First-principles data

Calculations on SnBi2Se2Te2 (#160) ((0001) biaxial strain, ε∥ = +1.6%, ε⊥ = 0) with rVV10 yield a lowest optical phonon at the zone centre (negative if imaginary) of 26.75 cm⁻¹.
Calculations on NiAs-type aluminum arsenide (+2% [0001] uniaxial strain) with PET-OMat-S (machine-learned potential) yield a lowest optical phonon at the zone centre (negative if imaginary) of 133.6 cm⁻¹.
With HSE06, we obtain for CaHg (#63) (constrained to the CaZn lattice) a lowest optical phonon at the zone centre (negative if imaginary) of 49.64 cm⁻¹.
With r2SCAN, we obtain for B6P2AsSb3 (#156) (-2.4% (10-10) biaxial strain) a lowest optical phonon at the zone centre (negative if imaginary) of 65.59 cm⁻¹.
With r2SCAN, we obtain for GeSi6C (#156) a lowest optical phonon at the zone centre (negative if imaginary) of 72.92 cm⁻¹.
With MACE-MPA-0 (machine-learned potential), we obtain for AgZnScSe3 (#8) (constrained to the AgZnGaSe3 lattice) a lowest optical phonon at the zone centre (negative if imaginary) of 26.17 cm⁻¹.
Calculations on ordered Ge2.5Si1.5C3 (#8) with PET-MAD-S 1.6 (machine-learned potential) yield a lowest optical phonon at the zone centre (negative if imaginary) of 104.4 cm⁻¹.
With PBEsol, we obtain for ZnAl2O4 spinel (Fd-3m) a lowest optical phonon at the zone centre (negative if imaginary) of 188.9 cm⁻¹, a mean lattice thermal conductivity at 300 K of 29.12 W/(m K) and a mean lattice thermal conductivity at 300 K with a single isotope of each element of 29.93 W/(m K). Measurements on it find a thermal conductivity of 27.3 W/(m K) (ceramic, 97.0% dense, xenon flash).
With HISS, we obtain for Nb2W3Mo4 (#164) a lowest optical phonon at the zone centre (negative if imaginary) of 126.0 cm⁻¹.
Calculations on Heusler MnCo2Si (+3% (110) biaxial strain) with PBEsol yield a lowest optical phonon at the zone centre (negative if imaginary) of 236.1 cm⁻¹.
With PET-OMat-S (machine-learned potential), we obtain for Ta2RhNiCu2Al2 (#115) a lowest optical phonon at the zone centre (negative if imaginary) of 55.71 cm⁻¹.
Calculations on AgCuZnPbSe4 (#82) with PET-OMat-S (machine-learned potential) yield a lowest optical phonon at the zone centre (negative if imaginary) of 44.57 cm⁻¹, a mean lattice thermal conductivity at 300 K of 2.409 W/(m K), a lattice thermal conductivity across the c axis at 300 K of 2.413 W/(m K), a lattice thermal conductivity along the c axis at 300 K of 2.400 W/(m K) and a mean lattice thermal conductivity at 300 K with a single isotope of each element of 2.418 W/(m K).
Calculations on CaAl2Bi2 (#166) with r2SCAN yield a lowest optical phonon at the zone centre (negative if imaginary) of 51.90 cm⁻¹.
Calculations on Zn3Te2Cl2 (#199) with PBEsol yield a lowest optical phonon at the zone centre (negative if imaginary) of 28.78 cm⁻¹, a mean electronic relative permittivity of 6.514, a long-wavelength refractive index (mean over directions) of 2.552 and a birefringence (extraordinary less ordinary index) of 0.000.
With PBEsol, we obtain for BaAl2O4 (P6322) (+3.6% shear strain between [1-100] and [0001]) a lowest optical phonon at the zone centre (negative if imaginary) of 39.85 cm⁻¹, a mean electronic relative permittivity of 3.070 and a long-wavelength refractive index (mean over directions) of 1.752. When unstrained BaAl2O4 (P63) is measured, the refractive index is 1.683 (at 589 nm).
With PET-OMat-S (machine-learned potential), we obtain for ordered PbSi0.5Ge1.5 (#8) a lowest optical phonon at the zone centre (negative if imaginary) of 34.78 cm⁻¹.
Calculations on Fe2Ga (#140) with SevenNet-l3i5 (machine-learned potential) yield a lowest optical phonon at the zone centre (negative if imaginary) of -76.67 cm⁻¹.
Calculations on Cu2SnO2 (#15) with PET-MAD-S 1.6 (machine-learned potential) yield a lowest optical phonon at the zone centre (negative if imaginary) of 40.26 cm⁻¹, a mean lattice thermal conductivity at 300 K of 2.878 W/(m K) and a mean lattice thermal conductivity at 300 K with a single isotope of each element of 2.904 W/(m K).
With rVV10, we obtain for C2INO (P-1) (at 4 GPa) a lowest optical phonon at the zone centre (negative if imaginary) of 46.00 cm⁻¹.
With PET-OMat-S (machine-learned potential), we obtain for Ti2W3CN4 (#156) a lowest optical phonon at the zone centre (negative if imaginary) of 74.96 cm⁻¹.
Calculations on Lu2ScZrP4 (#10) with PBEsol yield a lowest optical phonon at the zone centre (negative if imaginary) of 97.01 cm⁻¹, an electron-phonon coupling constant λ of 0.222 and an electrons' mean free path at 300 K of 13.85 nm.
With r2SCAN, we obtain for Zr3CuAu2Ga3Sn3 (#2) a lowest optical phonon at the zone centre (negative if imaginary) of 35.19 cm⁻¹.
With PBEsol, we obtain for CaInFeF6 (P312) a lowest optical phonon at the zone centre (negative if imaginary) of 52.77 cm⁻¹.
Calculations on Pd2GaSi (P4/mmm) with PET-OMat-S (machine-learned potential) yield a lowest optical phonon at the zone centre (negative if imaginary) of 58.30 cm⁻¹.
Calculations on Hf2Ru (#164) with HSE06 yield a lowest optical phonon at the zone centre (negative if imaginary) of 77.19 cm⁻¹.
Calculations on Ga3GeSe2 (Immm) with r2SCAN yield a lowest optical phonon at the zone centre (negative if imaginary) of 15.42 cm⁻¹.
With rVV10, we obtain for HfZrS2Se2 (C2/m) (on the lattice of HfVS2Se2) a lowest optical phonon at the zone centre (negative if imaginary) of 63.30 cm⁻¹.
With r2SCAN, we obtain for Heusler Co2FeSi ((001) biaxial strain, ε∥ = +2.25%, ε⊥ = 0) a lowest optical phonon at the zone centre (negative if imaginary) of 238.6 cm⁻¹.
Calculations on Ir2PdLi3 (#65) with SevenNet-0 (machine-learned potential) yield a lowest optical phonon at the zone centre (negative if imaginary) of 31.49 cm⁻¹.
Calculations on delafossite LaCuO2 (R-3m) (+3% uniaxial strain along [11-20], other dimensions held) with PBEsol yield a lowest optical phonon at the zone centre (negative if imaginary) of 109.2 cm⁻¹.
With MACE-MPA-0 (machine-learned potential), we obtain for Sr2Ca2Ru4SiGe3 (#107) (+1.6% (001) biaxial strain) a lowest optical phonon at the zone centre (negative if imaginary) of 86.02 cm⁻¹.
Calculations on herzenbergite (tin(II) sulfide) (-2.25% [010] uniaxial strain) with HSE06 yield a lowest optical phonon at the zone centre (negative if imaginary) of 37.82 cm⁻¹.